DFT results

Hᵢ-Ge_{Al} in Al1 N1 (charge +1, spin 1/2, about Cs symmetry, nucleus: N with 4 Al at 1.87 to 1.90 Å, 2.32 Å from the atom with the most spin) was studied in DD-PBE0 on HSE06 geometries (remark: this charge is never the stable one), where its a_iso(¹⁴N) equals 8.62 MHz, its ¹⁴N anisotropic hyperfine constant b (A∥ = a + 2b) equals 3.11 MHz, its quadrupolar coupling constant CQ for nitrogen-14 equals 0.08 MHz and its Voronoi atomic spin population ρ equals 0.055 electrons. C_{B}-C_{B} in cubic B1 N1 (F4̄3m) (charge -1, spin 1/2, about C1 symmetry, nucleus: N with 3 B at 1.47 to 1.49 Å, 1.95 Å from the atom with the most spin) was studied in DD-PBE0 on HSE06 geometries (remark: this charge is never the stable one), where its a_iso(¹⁴N) equals 80.2 MHz, its ¹⁴N anisotropic hyperfine constant b (A∥ = a + 2b) equals 15.4 MHz, its quadrupolar coupling constant CQ for nitrogen-14 equals -1.61 MHz and its Voronoi atomic spin population ρ equals 0.265 electrons. Hᵢ-Mn_{Ga} in Ga1 N1 (charge 0, spin 5/2, about C3v symmetry, nucleus: N with 4 Ga at 1.99 to 2.00 Å and 1 Mn at 2.46 Å, 2.46 Å from the atom with the most spin) was studied in PBEsol on HSE06 geometries, where its a_iso(¹⁴N) equals 5.99 MHz, its ¹⁴N anisotropic hyperfine constant b (A∥ = a + 2b) equals 0.53 MHz, its quadrupolar coupling constant CQ for nitrogen-14 equals 0.43 MHz and its Voronoi atomic spin population ρ equals 0.083 electrons.